crystal & symmetry & theory & interband part of Im ε(ω) at a photon energy of 0.5 eV & interband part of Im ε(ω) at a photon energy of 0.75 eV & interband part of Im ε(ω) at a photon energy of 1 eV & interband part of Im ε(ω) at a photon energy of 1.25 eV & interband part of Im ε(ω) at a photon energy of 1.5 eV & interband part of Im ε(ω) at a photon energy of 2 eV \\
\hline
KIrP & P4/nmm & r2SCAN+rVV10 & 3.1 & 10 & 13 & 8.1 & 8.0 & 4.2 \\